DFT results

- intermetallic MgNi2Cu3 in C2/m, no. 12, point defect Co_Cu, 1 in 18: PBEsol substitution energy E_sub 0.55 eV
- Pd2F5 (palladium fluoride) in P-1, no. 2, point defect O_F (site 2 of 3), 1 in 20: PBEsol substitution energy E_sub 1.55 eV